First-principles data

tetragonal HfO2 (P42/nmc) with Zr on 75% of cation sites in a layer-by-layer filling of adjacent cation planes normal to the polar phase's b axis, stress-free, Zr24Hf8O64 cell
functional: GGA-PBEsol
shortest pseudocubic lattice parameter: 5.063 Å
intermediate axis length of the pseudocubic unit cell: 5.063 Å
longest pseudocubic lattice constant: 5.176 Å

P42/nmc tetragonal HfO2 containing 3.12% carbon on the metal sites, stress-free, one quasi-random Hf31CO64 cell
functional: HSE
remark: not checked against measurements; the tetragonal cell is distorted, and is tetragonal only on average
shortest pseudocubic lattice parameter: 5.061 Å
intermediate axis length of the pseudocubic unit cell: 5.092 Å
longest pseudocubic lattice constant: 5.207 Å

monoclinic P21/c Hf0.5Zr0.5O2 co-doped with Y (12.5%) and W (6.25%) on the cation sublattice, stress-free, one quasi-random Hf13Zr13Y4W2O64 cell
functional: r2SCAN+rVV10
remark: not checked against measurements
shortest pseudocubic lattice parameter: 5.136 Å
intermediate axis length of the pseudocubic unit cell: 5.231 Å
longest pseudocubic lattice constant: 5.280 Å

Hf0.5Zr0.5O2:Sc (6.25 cat%) in the monoclinic P21/c phase with compensating V_O on 1.56% of sites, clamped to the polar phase's (001) plane at +2% biaxial strain, in its own lowest orientation, one quasi-random Hf15Zr15Sc2O63 cell
functional: r²SCAN
remark: not checked against measurements
shortest pseudocubic lattice parameter: 5.148 Å
intermediate axis length of the pseudocubic unit cell: 5.152 Å
longest pseudocubic lattice constant: 5.362 Å

Hf0.5Zr0.5O2:B (6.25 cat%) in the monoclinic P21/c phase with compensating V_O on 1.56% of sites, stress-free, one quasi-random Hf15Zr15B2O63 cell
functional: GGA-PBEsol
remark: not checked against measurements
shortest pseudocubic lattice parameter: 5.112 Å
intermediate axis length of the pseudocubic unit cell: 5.163 Å
longest pseudocubic lattice constant: 5.305 Å

P21/c phase of HfO2, clamped to the polar phase's (111) plane at -1% biaxial strain, in its own lowest orientation
functional: DFT-LDA
remark: not checked against measurements; the monoclinic phase is strongly distorted
shortest pseudocubic lattice parameter: 4.995 Å
intermediate axis length of the pseudocubic unit cell: 5.110 Å
longest pseudocubic lattice constant: 5.312 Å

polar o-ZrO2 with 6.25% of the cations replaced by Al and 1.56% of the O sites left vacant as compensation, clamped to the polar phase's (111) plane at 0% biaxial strain, in its own lowest orientation, one quasi-random Zr30Al2O63 cell
functional: DFT-LDA
remark: not checked against measurements
shortest pseudocubic lattice parameter: 5.004 Å
intermediate axis length of the pseudocubic unit cell: 5.006 Å
longest pseudocubic lattice constant: 5.191 Å

Al-substituted Pbca ZrO2 (antipolar orthorhombic), Al/(all cations) = 6.25%, compensating O vacancy site fraction = 1.56%, stress-free, one quasi-random Zr30Al2O63 cell
functional: DFT-LDA
remark: not checked against measurements
shortest pseudocubic lattice parameter: 4.973 Å
intermediate axis length of the pseudocubic unit cell: 5.024 Å
longest pseudocubic lattice constant: 5.180 Å

co-substituted orthorhombic ZrO2 (space group Pbcn, No. 60) with 12.5% Sc occupancy of the cation sites and 6.25% F occupancy of the anion sites, stress-free, one quasi-random Zr28Sc4O60F4 cell
functional: r2SCAN+rVV10
remark: not checked against measurements
shortest pseudocubic lattice parameter: 5.009 Å
intermediate axis length of the pseudocubic unit cell: 5.197 Å
longest pseudocubic lattice constant: 5.632 Å

m-phase Hf0.5Zr0.5O2 (P21/c) with a cerium content of 6.25% of all cations, clamped to the polar phase's (111) plane at +1% biaxial strain, in its own lowest orientation, one quasi-random Hf15Zr15Ce2O64 cell
functional: r²SCAN
remark: not checked against measurements
shortest pseudocubic lattice parameter: 4.976 Å
intermediate axis length of the pseudocubic unit cell: 5.126 Å
longest pseudocubic lattice constant: 5.332 Å

tetragonal (P42/nmc) Hf0.75Zr0.25O2 with Sr on 3.12% of the cation sites and compensating vacancies on 1.56% of the O sites, stress-free, one quasi-random Hf23Zr8SrO63 cell
functional: DFT-LDA
remark: not checked against measurements; the tetragonal cell is distorted, and is tetragonal only on average
shortest pseudocubic lattice parameter: 5.047 Å
intermediate axis length of the pseudocubic unit cell: 5.055 Å
longest pseudocubic lattice constant: 5.078 Å

t-phase Hf0.5Zr0.5O2 (space group P42/nmc) with 3.12 cation% Sc and 3.12 cation% Ta, stress-free, one quasi-random Hf15Zr15ScTaO64 cell
functional: GGA-PBEsol
remark: not checked against measurements
shortest pseudocubic lattice parameter: 5.052 Å
intermediate axis length of the pseudocubic unit cell: 5.053 Å
longest pseudocubic lattice constant: 5.173 Å

Nd-doped tetragonal (P42/nmc) HfO2 with Nd on 6.25% of cation sites and compensating vacancies on 1.56% of O sites, clamped to the polar phase's (001) plane at -2% biaxial strain, in its own lowest orientation, one quasi-random Hf30Nd2O63 cell
functional: r²SCAN
remark: not checked against measurements; the tetragonal cell is distorted, and is tetragonal only on average
shortest pseudocubic lattice parameter: 4.953 Å
intermediate axis length of the pseudocubic unit cell: 5.169 Å
longest pseudocubic lattice constant: 5.170 Å

ZrO2:Ca (3.12 cat%) in the monoclinic P21/c phase with compensating V_O on 1.56% of sites, clamped to the polar phase's (111) plane at +2% biaxial strain, in its own lowest orientation, one quasi-random Zr31CaO63 cell
functional: DFT-LDA
remark: not checked against measurements
shortest pseudocubic lattice parameter: 4.933 Å
intermediate axis length of the pseudocubic unit cell: 5.081 Å
longest pseudocubic lattice constant: 5.304 Å

Sc-doped tetragonal (P42/nmc) HfO2 with Sc on 6.25% of cation sites and compensating vacancies on 1.56% of O sites, clamped to the polar phase's (111) plane at -1% biaxial strain, in its own lowest orientation, one quasi-random Hf30Sc2O63 cell
functional: DFT-LDA
remark: not checked against measurements; the tetragonal cell is distorted, and is tetragonal only on average
shortest pseudocubic lattice parameter: 5.019 Å
intermediate axis length of the pseudocubic unit cell: 5.029 Å
longest pseudocubic lattice constant: 5.079 Å

Ga-substituted Pbca Hf0.5Zr0.5O2 (antipolar orthorhombic), Ga/(all cations) = 6.25%, compensating O vacancy site fraction = 1.56%, clamped to the polar phase's (111) plane at -2% biaxial strain, in its own lowest orientation, one quasi-random Hf15Zr15Ga2O63 cell
functional: r²SCAN
remark: not checked against measurements
shortest pseudocubic lattice parameter: 4.979 Å
intermediate axis length of the pseudocubic unit cell: 5.046 Å
longest pseudocubic lattice constant: 5.200 Å